DFT results

## Pt3O4 (Pm-3n), (111) surface, 6.4 Å film
LDA results
N(E) within ~0.2 eV of EF: 0.861 states/eV per atom

## Hf4Cu3AgGe8 (I-42m)
PET-OMAD-S (machine-learned potential) results
atomic volume: 16.2 Å³ per atom

## β-gallium sesquiselenide (Cc)
HSE results
computed widest gap in the density of states around EF: 2.129 eV
computed HOMO-LUMO energy gap ΔEHL: 2.129 eV
experiment: band gap 1.98 eV (β, 300 K, electrical)

## ScRhCoIn (F-43m), (110) face, film thickness 8.8 Å
HSE results
computed energy gap: 0.00 eV

## L12 PtNi3, Si_{Ni}, substitution level 1/24
GGA-PBEsol results
remark: doubtful
total magnetic moment per cell: 15.95 Bohr magnetons

## Hf3Zr3Ti2N8 (Cm), V_{N}× (next to 2 Ti and 4 Zr), 48-site supercell
r2SCAN+SOC results
N(E) within ~0.4 eV of EF: 0.367 states/eV per atom

## TaFe2Ni9 (P4/mmm), neutral Ni vacancy (site 2 of 4), 48-atom cell
r²SCAN results
N(E) within ~0.4 eV of EF: 0.537 states/eV per atom
near-EF spin polarization: -47.44 %
total magnetic moment per cell: 41.03 Bohr magnetons
largest local magnetic moment (spin contribution): 3.332 Bohr magnetons

## HfTi5N5 (P-1)
GGA-PBEsol results
N(E) within ~0.4 eV of EF: 0.464 states/eV per atom